Within DFT (r2SCAN), the 197Au Mössbauer spectrum of SrCaAu (I4mm) is found to have a quadrupole splitting ΔEQ of Au of -0.11 mm/s, a Vzz at the Au nucleus of -1.05 ×10²¹ V/m² and an EFG asymmetry (Au) of 0.00.
193Ir Mössbauer spectroscopy of PdIrO4 (P2/m, monoclinic) was studied in DFT (r2SCAN), where its quadrupole splitting ΔEQ of Ir equals 2.73 mm/s, its Vzz at the Ir nucleus equals 17.4 ×10²¹ V/m² and its EFG asymmetry (Ir) equals 0.32.
Within DFT (r2SCAN), 197Au Mössbauer spectroscopy of Ag8Au2Ga (C2/m, monoclinic) is found to have a quadrupole splitting ΔEQ of Au of 0.31 mm/s, a Vzz at the Au nucleus of 2.80 ×10²¹ V/m² and an EFG asymmetry (Au) of 0.57.
Within DFT (r2SCAN), 197Au Mössbauer spectroscopy of Sc4IrAu2Zn (R-3m, rhombohedral) is found to have a quadrupole splitting ΔEQ of Au of 0.19 mm/s, a Vzz at the Au nucleus of 1.78 ×10²¹ V/m² and an EFG asymmetry (Au) of 0.00.
The 197Au Mössbauer spectrum of Mg5AuZn2 (I4/mcm) was studied in DFT (r2SCAN), where its quadrupole splitting ΔEQ of Au equals 0.96 mm/s, its Vzz at the Au nucleus equals 9.06 ×10²¹ V/m² and its EFG asymmetry (Au) equals 0.00.
The 197Au Mössbauer spectrum of Sr2AuZn4Ge3 (P-4m2) was studied in DFT (r2SCAN), where its quadrupole splitting ΔEQ of Au equals -0.96 mm/s, its Vzz at the Au nucleus equals -9.06 ×10²¹ V/m² and its EFG asymmetry (Au) equals 0.00.
Within DFT (r2SCAN), 193Ir Mössbauer spectroscopy of Mn2Fe2NiIrAl2 (P-4m2, tetragonal) is found to have a quadrupole splitting ΔEQ of Ir of -0.75 mm/s, a Vzz at the Ir nucleus of -4.39 ×10²¹ V/m² and an EFG asymmetry (Ir) of 0.84.
The 197Au Mössbauer spectrum of YPtAu2 (I4/mmm) was studied in DFT (r2SCAN), where its quadrupole splitting ΔEQ of Au equals -0.07 mm/s, its Vzz at the Au nucleus equals -0.66 ×10²¹ V/m² and its EFG asymmetry (Au) equals 0.00.
193Ir Mössbauer spectroscopy of Sc5IrPt2 (Pbam, orthorhombic) was studied in DFT (r2SCAN), where its quadrupole splitting ΔEQ of Ir equals -6.37 mm/s, its Vzz at the Ir nucleus equals -40.2 ×10²¹ V/m² and its EFG asymmetry (Ir) equals 0.41.
197Au Mössbauer spectroscopy of YAuP2 (P4/nmm, tetragonal) was studied in DFT (r2SCAN), where its quadrupole splitting ΔEQ of Au equals 0.83 mm/s, its Vzz at the Au nucleus equals 7.84 ×10²¹ V/m² and its EFG asymmetry (Au) equals 0.00.
Within DFT (r2SCAN), 197Au Mössbauer spectroscopy of Mg2AuGa2 (C2/m, monoclinic) is found to have a quadrupole splitting ΔEQ of Au of -1.50 mm/s, a Vzz at the Au nucleus of -13.7 ×10²¹ V/m² and an EFG asymmetry (Au) of 0.47.
193Ir Mössbauer spectroscopy of Ir2Zn3 (C2/m, monoclinic) was studied in DFT (r2SCAN), where its quadrupole splitting ΔEQ of Ir equals -1.86 mm/s, its Vzz at the Ir nucleus equals -11.5 ×10²¹ V/m² and its EFG asymmetry (Ir) equals 0.57.
Within DFT (r2SCAN), the 197Au Mössbauer spectrum of Ti2AuZn2 (P4/mbm) is found to have a quadrupole splitting ΔEQ of Au of 2.30 mm/s, a Vzz at the Au nucleus of 21.7 ×10²¹ V/m² and an EFG asymmetry (Au) of 0.00.
Within DFT (r2SCAN), 193Ir Mössbauer spectroscopy of CaRh2IrGa4 (R-3m, rhombohedral) is found to have a quadrupole splitting ΔEQ of Ir of -0.36 mm/s, a Vzz at the Ir nucleus of -2.34 ×10²¹ V/m² and an EFG asymmetry (Ir) of 0.00.
197Au Mössbauer spectroscopy of PdAg14Au (Amm2, orthorhombic) was studied in DFT (r2SCAN), where its quadrupole splitting ΔEQ of Au equals -0.85 mm/s, its Vzz at the Au nucleus equals -7.99 ×10²¹ V/m² and its EFG asymmetry (Au) equals 0.01.
Within DFT (r2SCAN), the 197Au Mössbauer spectrum of Ba6Ag3Au (P21/m) is found to have a quadrupole splitting ΔEQ of Au of -1.40 mm/s, a Vzz at the Au nucleus of -13.2 ×10²¹ V/m² and an EFG asymmetry (Au) of 0.16.